Calculated properties

We ran r2SCAN on a Sn_{B} center in c-BN (q = +1) and found that its distance from Sn to N (the 4 nearest N) is 1.89 Å and its stretching force constant between Sn and N (the 4 nearest N) is 29.0 eV/Å². When Sn on Ga's site in wurtzite GaN in P63mc (charge +1) is calculated with HSE06, the distance from Sn to N (the 3 nearest N) is 2.03 Å, the stretching force constant between Sn and N (the 3 nearest N) is 13.3 eV/Å², the distance from Sn to N (the 4th nearest N) is 2.05 Å and the stretching force constant between Sn and N (the 4th nearest N) is 12.2 eV/Å².